Q: What does HSE give for an O vacancy near the o-Hf$_{0.5}$Zr$_{0.5}$O$_2$(100)/a-SiO$_2$ interface (4.4 Å from interface 1 in a-SiO$_2$, coordinated by 2 Si) (remark: one site in one model; a metastable level; not converged with the cell's size; this method missed its lab check)?
A: The position of the +2/+1 level above the valence-band top of orthorhombic Hf$_{0.5}$Zr$_{0.5}$O$_2$ is 4.20 eV, the transition level below conduction band of orthorhombic Hf0.5Zr0.5O2 (+2/+1) is 1.36 eV, the Fermi level above the amorphous SiO$_2$ VBM at which charge states +2 and +1 have equal formation energy is 4.67 eV and the E$_C$ − E$_t$ (+2/+1, a-SiO$_2$) is 2.81 eV.